formula	symmetry	method	result
trigonal Ca2ThI6	P3m1, #156	r2SCAN+rVV10	volume 38.3 A^3/atom
rhombohedral EuBi2S4	R-3m, #166	DFT (r2SCAN)	E_form -0.97 eV per atom